Calculated properties

crystal & symmetry & system & theory & result \\
\hline
tetragonal Sr$_3$Ru$_2$O$_7$ & - & +1.8% shear strain between [110] and [001] & r²SCAN & average nearest-neighbour interatomic distance 2.119 Å; shortest O–neighbor distance in the first coordination shell 1.969 Å; longest O–neighbour distance in the first coordination sphere 1.993 Å \\
Rb$_2$SrF$_2$I$_2$ & I4/mmm & - & SevenNet-0 (machine-learned potential) & V/N 34.0 Å^3/atom \\